r²SCAN gives Sc$_8$AsSe$_3$S$_4$ in #166 a single-crystal elastic constant C11 of 163 GPa, a single-crystal elastic constant C12 of 53.1 GPa, a single-crystal elastic constant C13 of 68.5 GPa, a single-crystal elastic constant C33 of 156 GPa, a single-crystal elastic constant C44 of 76.0 GPa and a single-crystal elastic constant C14 of -26.8 GPa.
r²SCAN+rVV10 gives C12H12Dy2N2O16 in P-1 a single-crystal elastic constant C24 of 7.4 GPa, a single-crystal elastic constant C25 of -15.4 GPa, a single-crystal elastic constant C26 of -13.9 GPa, a single-crystal elastic constant C34 of 2.0 GPa, a single-crystal elastic constant C35 of -19.5 GPa and a single-crystal elastic constant C36 of 9.6 GPa.
r²SCAN gives Pd$_4$Au$_3$ intermetallic in #71 a single-crystal elastic constant C11 of 237 GPa, a single-crystal elastic constant C12 of 161 GPa, a single-crystal elastic constant C13 of 121 GPa, a single-crystal elastic constant C22 of 190 GPa, a single-crystal elastic constant C23 of 168 GPa and a single-crystal elastic constant C33 of 218 GPa.
r²SCAN+U gives Fe$_3$O$_2$F$_4$ in #12 a single-crystal elastic constant C11 of 319 GPa, a single-crystal elastic constant C12 of 41.2 GPa, a single-crystal elastic constant C13 of 98.7 GPa, a single-crystal elastic constant C22 of 228 GPa, a single-crystal elastic constant C23 of 108 GPa and a single-crystal elastic constant C33 of 234 GPa.
r²SCAN predicts that AgPd2Te2 in C2/m has a single-crystal elastic constant C44 of 16.5 GPa, a single-crystal elastic constant C55 of 16.2 GPa, a single-crystal elastic constant C66 of 7.7 GPa, a single-crystal elastic constant C15 of 4.1 GPa, a single-crystal elastic constant C25 of -3.7 GPa and a single-crystal elastic constant C35 of 0.5 GPa.
r²SCAN gives titanium sulfide (Ti$_5$S$_8$) in #12 a single-crystal elastic constant C11 of 123 GPa, a single-crystal elastic constant C12 of 43.0 GPa, a single-crystal elastic constant C13 of 40.9 GPa, a single-crystal elastic constant C22 of 150 GPa, a single-crystal elastic constant C23 of 32.5 GPa and a single-crystal elastic constant C33 of 157 GPa.
r²SCAN+rVV10 gives V2MoTe6 in C2/m a single-crystal elastic constant C11 of 43.6 GPa, a single-crystal elastic constant C12 of 12.0 GPa, a single-crystal elastic constant C13 of 26.9 GPa, a single-crystal elastic constant C22 of 102 GPa, a single-crystal elastic constant C23 of 14.0 GPa and a single-crystal elastic constant C33 of 59.1 GPa.
r²SCAN gives strontium iridium silver germanide (SrIrAgGe) in #129 a single-crystal elastic constant C11 of 132 GPa, a single-crystal elastic constant C12 of 49.7 GPa, a single-crystal elastic constant C13 of 38.0 GPa, a single-crystal elastic constant C33 of 69.2 GPa, a single-crystal elastic constant C44 of 8.5 GPa and a single-crystal elastic constant C66 of 62.8 GPa.
r²SCAN predicts that lanthanum aluminum silicide (La$_2$AlSi$_3$) in #44 has a single-crystal elastic constant C44 of 50.0 GPa, a single-crystal elastic constant C55 of 64.2 GPa and a single-crystal elastic constant C66 of 58.9 GPa.
r²SCAN+U gives Mg$_3$V$_4$P$_6$O$_{24}$ in #2 a single-crystal elastic constant C24 of 10.2 GPa, a single-crystal elastic constant C25 of -8.2 GPa, a single-crystal elastic constant C26 of -1.6 GPa, a single-crystal elastic constant C34 of 0.6 GPa, a single-crystal elastic constant C35 of -9.4 GPa and a single-crystal elastic constant C36 of -1.6 GPa.
r²SCAN+rVV10 predicts that C14H26N4 in P-1 has a single-crystal elastic constant C45 of -2.0 GPa, a single-crystal elastic constant C46 of -0.5 GPa and a single-crystal elastic constant C56 of -1.1 GPa.
r²SCAN+rVV10 predicts that monoclinic Sr₂Te₆Tl₃U in C2/m has a single-crystal elastic constant C46 of 10.2 GPa.